rhombohedral W₄TeS₇ (space group R3m) was studied in HSE06, where its calculated smallest direct gap equals 2.13 eV.
Within HSE06, triclinic Na₆MgCd₈Al₈P₁₆ (space group P1) is found to have a calculated smallest direct gap of 2.12 eV.
orthorhombic Ba₂MgTe₃ (space group Pnma) was studied in HSE06, where its calculated smallest direct gap equals 2.27 eV, its calculated band gap including spin-orbit coupling equals 2.01 eV, its volumetric mass density equals 5.01 g cm⁻³ and its decomposition energy (negative if stable) equals 8 meV atom⁻¹.
Within HSE06, triclinic Mg₂TlSn₂As₅ (space group P1) is found to have a calculated smallest direct gap of 0.67 eV.
MgSnF4 (space group P-1) was studied in HSE06, where its calculated smallest direct gap equals 4.84 eV and its calculated band gap including spin-orbit coupling equals 4.64 eV.
Within HSE06, K8Li4Ba3Ni3As6S6 (space group Pmma) is found to have a calculated smallest direct gap of 1.43 eV.
Within HSE06, hexagonal BaO (space group P6₃/mmc) is found to have a calculated smallest direct gap of 3.48 eV and a calculated band gap including spin-orbit coupling of 3.45 eV. As measured, BaO (NaCl type, Fm-3m) has a smallest direct gap of 3.98 eV (single crystal, 2 K, direct gap at X point). As measured, BaO (rocksalt, Fm-3m) has a band gap of 4.0 eV.
monoclinic Na₂MgSiTe₄ (space group Pc) was studied in HSE06, where its calculated smallest direct gap equals 2.82 eV, its calculated band gap including spin-orbit coupling equals 2.57 eV, its volumetric mass density equals 3.54 g cm⁻³ and its decomposition energy (negative if stable) equals 43 meV atom⁻¹.